First-principles data

Compound & Space group & System & Method & Remark & Average phonon-defect scattering rate at 2 THz [ns⁻¹] & Average phonon-defect scattering rate at 3 THz [ns⁻¹] & Average phonon-defect scattering rate at 4 THz [ns⁻¹] & Average phonon-defect scattering rate at 6 THz [ns⁻¹] & Average phonon-defect scattering rate at 8 THz [ns⁻¹] & Average phonon-defect scattering rate at 12 THz [ns⁻¹] \\
\hline
4H-silicon carbide & No. 186 & Sn replacing C, 4H, hexagonal carbon site, +2 charge state, defect density 1e20 cm⁻³, electron-phonon scattering neglected & r²SCAN + T-matrix and Boltzmann transport & this method missed its lab check on dopants that give free carriers; the defect's scattering is probably a little low; rough, as its electronic state depends on the k-points & 6.0 & 410 & 390 & 220 & 200 & 140 \\